Within rev-vdW-DF2, the reaction Ir(C2H4)2(acac)* → Ir(CH3C(O)CHC(CH2)O)(C2H4)2* + H* on Ir(100) (acac: acetylacetonate) (remark: it probably has a faster way to split) is found to have a C-H distance in the transition state (breaking bond) of 1.37 Å, a magnitude of the transition state's imaginary frequency (rigid slab) of 536 cm-1, a net Bader charge on the adsorbate in the transition state of -0.20 e and a zero-point correction to the forward barrier of -0.15 eV.
Within rev-vdW-DF2, the loss of one H atom from adsorbed CH3N(CH2)NH to the Pt(111) surface, leaving CH3N(CH)NH* and H* is found to have a C-H distance in the transition state (breaking bond) of 1.52 Å, a magnitude of the transition state's imaginary frequency (rigid slab) of 719 cm-1, a net Bader charge on the adsorbate in the transition state of 0.13 e and a zero-point correction to the forward barrier of -0.17 eV.